According to r2SCAN+rVV10, the reaction [C6H13F3NSi]* + Hf(NMe2)4 → NMe2* + [C6H13F3NSi]Hf(NMe2)3* (Hf(NMe2)4 = tetrakis(dimethylamido)hafnium) at a full inhibitor layer of (dimethylamino)dimethyl(3,3,3-trifluoropropyl)silane (bound by SiMe2(C2H4CF3)(NMe2) → SiC6H13NF3* + CH3*; 1.3 per nm²) on pristine W(110) (surface cell area 1.48 nm²) (remark: not checked against measurements; other bonds change too; the reference layer relaxed to a lower form) has a reaction energy before product desorption, relative to the separated reactants of -0.60 eV.
At the transition-state theory on rev-vdW-DF2//r2SCAN+rVV10 level, methanesulfonic acid adsorbed on bare Ru(0001) (1.01 nm² cell, gas at 10 Pa) (remark: this method missed its lab check on desorption; a lower, reacted state exists) shows a log10(θ) at adsorption-desorption equilibrium for the intact molecule, 250 °C, reactions ignored of -4.9.
At the transition-state theory on ωB97M-V//r2SCAN+rVV10 level, RuO4 adsorbed on hydroxylated rutile SnO2(110), with 4.7 terminal OH and 4.7 bridging OH per nm² (in-plane cell area 1.29 nm², pressure of the gas 10 Pa) (remark: not checked against measurements; sensitive to the slab's thickness) shows a log10(θ) at adsorption-desorption equilibrium for the intact molecule, 250 °C, reactions ignored of -7.9.
According to transition-state theory on rev-vdW-DF2//r2SCAN+rVV10, the reaction Hf(NO3)4 → Hf(NO3)3* + NO3* on native cobalt oxide, modelled as wurtzite CoO(0001) with 5.7 bridging OH/nm² (in-plane cell area 1.40 nm², pressure of the gas 10 Pa) (remark: this method missed its lab check on sticking probabilities; a lower path may exist; includes a rearrangement of the surface; the adsorbed molecule has a nearly broken bond; the product can fall back, so it assumes a further step that takes 1 s; this method nearly closes the oxide's gap) has a log10 of the net turnover frequency in s⁻¹ at 150 °C, neglecting competing reactions of 1.5, a log10 of the net turnover frequency in s⁻¹ at 250 °C, neglecting competing reactions of 2.6, a log10 of the net turnover frequency in s⁻¹ at 350 °C, neglecting competing reactions of 2.2 and a log10 of the net turnover frequency in s⁻¹ at 450 °C, neglecting competing reactions of 1.9.